First-principles data

- the reaction RuO(Me-amd)* → Ru(Me-amd)* + O* on Ru(0001), Me-amd: N,N'-dimethylacetamidinate: r2SCAN+rVV10//rev-vdW-DF2 (remark: the same calculation in rev-vdW-DF2 missed its lab check) ETS − EIS, with the adsorbed reactant as initial state 0.54 eV
- CHCCHCHCC* → CCCHCHCC* + H* on Mo(110): r2SCAN+rVV10//rev-vdW-DF2 (remark: the same calculation in rev-vdW-DF2 missed its lab check) ETS − EIS, with the adsorbed reactant as initial state 1.11 eV